Calculated properties

an isolated slab with 8 metal-atom layers built from bulk ferroelectric Pca21 Hf<sub>0.5</sub>Zr<sub>0.5</sub>O<sub>2</sub> in the (101) orientation (polar c axis, layer-by-layer Hf/Zr ordering, 4 adsorbed H<sub>2</sub>O per face per 37 Å² surface unit cell) was studied in PBEsol on r²SCAN+rVV10 geometries (remark: not checked against measurements; it may have no barrier to the lower form; some molecules are loosely bound and turn easily; sensitive to the arrangement of H; only metastable), where its vacuum level on the side the polarization points toward minus that on the opposite side equals -2.05 eV.
Within PBEsol on r²SCAN+rVV10 geometries, a free-standing (111) film of 8 cation layers cut from polar orthorhombic (Pca21) HfO2 (polar axis c, with 4 H2O taken up on each face and 1 × (H⁺ taken off on the positive face and H⁺ added on the negative face) per 45 Å² cell) (remark: not checked against measurements; some molecules are loosely bound and turn easily; sensitive to the arrangement of H) is found to have a vacuum level on the side the polarization points toward minus that on the opposite side of 1.11 eV.
Within r²SCAN+rVV10, a free-standing (111) film of 5 cation layers cut from polar orthorhombic (Pca21) ZrO2 (polar axis c, with 1 × (O replaced by 2 F) on each face per 46 Å² cell) (remark: not checked against measurements; it may have no barrier to the lower form; only metastable) is found to have a vacuum level on the side the polarization points toward minus that on the opposite side of -1.26 eV and an IP − IP_bare (each from the bulk valence band edge and averaged over both faces) of 0.69 eV.